At the ωB97M-V (PySCF) level, the insertion reaction of CF2 with the H3Si-Cl bond shows a well depth of the reactant complex of 6.12 kJ mol⁻¹, a ΔE‡_ins of 49.26 kJ mol⁻¹ and a net energy change from reactants to products of -85.17 kJ mol⁻¹.
At the OrbMol (a learned potential, on PBE0 structures) level, the insertion reaction of SiH(NH2) with the H3CH2Si–SH σ bond shows a well depth of the reactant complex of 18.18 kJ mol⁻¹, a ΔE‡_ins of 31.32 kJ mol⁻¹ and a net energy change from reactants to products of -145.14 kJ mol⁻¹.
According to r2SCAN (PySCF), the insertion of AlCl into H3Si-NH2 has a well depth of the reactant complex of 36.20 kJ mol⁻¹, a ΔE‡_ins of 36.51 kJ mol⁻¹ and a net energy change from reactants to products of -138.56 kJ mol⁻¹.
According to OrbMol (a learned potential, on PBE0 structures), the insertion reaction of SiH(OH) with the H3Si–SH σ bond has a well depth of the reactant complex of 24.87 kJ mol⁻¹, a ΔE‡_ins of 15.84 kJ mol⁻¹ and a net energy change from reactants to products of -176.87 kJ mol⁻¹.
According to CCSD(T) (PySCF, jul-cc-pV(D+d)Z), the insertion reaction of SiF2 with the H3Ge–OSiH3 σ bond has a well depth of the reactant complex of 50.95 kJ mol⁻¹, a ΔE‡_ins of -0.71 kJ mol⁻¹ and a net energy change from reactants to products of -211.91 kJ mol⁻¹.
At the CCSD(T) at the basis limit level, the insertion reaction of SiHCl with the ClH2Si–NH2 σ bond shows a well depth of the reactant complex of 80.96 kJ mol⁻¹, a ΔE‡_ins of -24.65 kJ mol⁻¹ and a net energy change from reactants to products of -179.58 kJ mol⁻¹.
According to r2SCAN (PySCF), the insertion reaction of AlH with the H3Si–OCH3 σ bond has a well depth of the reactant complex of 66.38 kJ mol⁻¹, a ΔE‡_ins of -34.14 kJ mol⁻¹ and a net energy change from reactants to products of -190.87 kJ mol⁻¹.
According to ωB97M-V (PySCF, def2-TZVPD), the insertion of CF(OH) into H3Si-NH2 has a well depth of the reactant complex of -61.13 kJ mol⁻¹, a ΔE‡_ins of 51.34 kJ mol⁻¹ and a net energy change from reactants to products of -121.33 kJ mol⁻¹.